Simulation summary

| Formula | System | Theory | Remark | Result |
|---|---|---|---|---|
| gaseous S2F10⁻ | doublet, anion of: disulfur decafluoride | ωB97X-D3(BJ) | - | least positive Hirshfeld charge on one F atom -0.20 e; most positive Hirshfeld charge on one F atom -0.14 e; Hirshfeld charge on each S atom 0.42 e; lowest Hirshfeld spin population on one F atom 0.00; highest Hirshfeld spin population on one F atom 0.07; Hirshfeld spin population on each S atom 0.22 |
| gaseous CH2FCF2⁻ | singlet, in loosely held pieces, anion of: 1,1,2-trifluoroethyl radical | ωB97X-D3(BJ) | - | least positive Hirshfeld charge on one F atom -0.69 e; most positive Hirshfeld charge on one F atom -0.10 e |
| gaseous CF3SF5⁺ | doublet, in loosely held pieces, cation of: trifluoromethylsulfur pentafluoride | ωB97X-D3(BJ) | - | least positive Hirshfeld charge on one F atom -0.10 e; most positive Hirshfeld charge on one F atom 0.06 e; Hirshfeld charge on the C atom 0.31 e; Hirshfeld charge on the S atom 0.74 e; lowest Hirshfeld spin population on one F atom 0.00; highest Hirshfeld spin population on one F atom 0.23 |
| gaseous N2F4⁻ | doublet, in loosely held pieces, anion of: tetrafluorohydrazine | ωB97X-D3(BJ) | - | least positive Hirshfeld charge on one F atom -0.38 e; most positive Hirshfeld charge on one F atom -0.09 e; Hirshfeld charge on each N atom -0.03 e; lowest Hirshfeld spin population on one F atom 0.00; highest Hirshfeld spin population on one F atom 0.41; Hirshfeld spin population on each N atom 0.10 |
| gaseous CHF2CHF2⁻ | doublet, in loosely held pieces, anion of: 1,1,2,2-tetrafluoroethane | ωB97X-D3(BJ) | the ion is at best metastable | least positive Hirshfeld charge on one F atom -0.66 e; most positive Hirshfeld charge on one F atom -0.12 e; lowest Hirshfeld spin population on one F atom 0.00; highest Hirshfeld spin population on one F atom 0.11 |
| gaseous c-C4F8O⁺ | doublet, cation of: octafluorotetrahydrofuran | ωB97X-D3(BJ) | - | least positive Hirshfeld charge on one F atom -0.02 e; most positive Hirshfeld charge on one F atom 0.05 e; least positive Hirshfeld charge on one C atom 0.17 e; most positive Hirshfeld charge on one C atom 0.32 e; Hirshfeld charge on the O atom -0.07 e; lowest Hirshfeld spin population on one F atom 0.00 |